Within r²SCAN on HSE06 geometries, a calcium-for-zirconium substitution paired with a nitrogen-for-oxygen substitution in monoclinic ZrO2 (charge +2, spin 1/2, on the O site with 3 Zr at a mean 2.09 Å, about C1 symmetry, nucleus: Zr with 7 O at 2.04 to 2.49 Å, 3.41 Å from the atom with the most spin) (remark: the isotropic part lacks core polarization; in a test radical the isotropic part was over 25% off the all-electron value) is found to have an axial ⁹¹Zr hyperfine coupling b (A∥ = a + 2b) of -1.57 MHz. Within HSE06, a carbon-for-oxygen substitution paired with a lanthanum-for-zirconium substitution in ZrHfO4 in Pc, #7 (polar orthorhombic phase, Hf and Zr in alternate (001) planes, charge 0, spin 1/2, on the O site with 1 Hf and 2 Zr at a mean 2.11 Å, about C1 symmetry, nucleus: Zr with 7 O at 2.00 to 2.45 Å and 1 C at 2.18 Å, 2.18 Å from the atom with the most spin) (remark: the isotropic part lacks core polarization) is found to have an axial ⁹¹Zr hyperfine coupling b (A∥ = a + 2b) of -4.19 MHz.